First-principles data

When bismuth-site hafnium in BiRhF6 in R-3, #148 (site fraction 1/4) is calculated with r2SCAN+D3(BJ), the substitution energy is -6.0 eV.

We ran HSE06 on oxygen-site hydrogen in La3BiO in R-3m, #166 (site fraction 1/9) and found that its substitution energy is 4.8 eV.

We ran GAM on nickel-site palladium in L12 PtNi3 (site fraction 1/24) (remark: doubtful: it includes the strain energy of another functional's geometry) and found that its substitution energy is 0.3 eV.

We ran PET-MAD-S 1.6+D3(BJ) (machine-learned potential) on zirconium-site hafnium in K2SnZrSe4 in P2/m, #10 (site fraction 1/4) and found that its substitution energy is 0.2 eV.

We ran HSE06 on barium-site bismuth (8-fold site) in monoclinic Ba2TiO4 (site fraction 1/8) and found that its substitution energy is 5.8 eV.

We ran r2SCAN+SOC on titanium-site tantalum (next to 4 Cu and 4 Ru) in Ti4Ru3Cu in Pmmm, #47 (site fraction 1/16) (remark: doubtful: it includes the strain energy of another functional's geometry) and found that its substitution energy is 0.5 eV.

We ran HSE06 on Re substituting for W in WAl5 in P6322 (1 in 6) and found that its substitution energy is -0.4 eV.

We ran HSE06 on Mg substituting for Sn (next to 3 Ge and 1 Si) in Si2GeSn in P3m1 (1 in 12) (remark: doubtful: it includes the strain energy of another functional's geometry) and found that its substitution energy is 1.0 eV.

When Zr substituting for Ta in D022 TaAl3 in I4/mmm (1 in 9) is calculated with r2SCAN, the substitution energy is -0.4 eV.

When arsenic-site tellurium (site 4 of 4) in In7GaAs4Sb4 in Pm, #6 (site fraction 1/8) is calculated with LDA (remark: doubtful: it includes the strain energy of another functional's geometry), the substitution energy is 0.0 eV.

When nickel-site zinc in CaYNi2As2 in P6_3/mmc, #194 (site fraction 1/12) is calculated with HSE06, the substitution energy is 0.3 eV.

When indium-site lead (site 2 of 5) in In5GaP4Sb2 in Cm, #8 (site fraction 1/15) is calculated with MS-PBEl (remark: doubtful: it includes the strain energy of another functional's geometry), the substitution energy is 1.3 eV.

We ran r2SCAN on barium-site rubidium in BaPtPdAl2 in Cmme, #67 (site fraction 1/6) and found that its substitution energy is 1.8 eV.

We ran PBEsol on niobium-site tantalum in cubic BaNbO3 (site fraction 1/8) and found that its substitution energy is -0.3 eV.

When vanadium-site silver in CaV2O5 in P2_1/m, #11 (site fraction 1/8) is calculated with HSE06, the substitution energy is 8.9 eV.

When phosphorus-site sulfur (next to 1 Al and 3 Ga) in Ga2AlBP4 in P3m1, #156 (site fraction 1/16) is calculated with r2SCAN+rVV10, the substitution energy is 0.2 eV.